Simulation summary

At the LC-ωPBE-D3(BJ)/SMD//B3LYP-D4 level, the aqueous cleavage of the Si-N bond of Si(OH)-NH at a corner of the cage Si4(NH)6, whose other corners bear H (a cluster model of silicon nitride) by F⁻ (3 further explicit waters, etchant at 1 mol/L, associative path) (remark: this method missed its lab check; ωB97M-V's Si-N barriers are far below those from measured etch rates) shows a Gibbs energy barrier at 25 °C (largest rise from the reactants or any minimum reached first) of 52.7 kJ/mol and a log10 of the Eyring rate per bond in s⁻¹ (25 °C, 1 mol/L of etchant) of 3.6.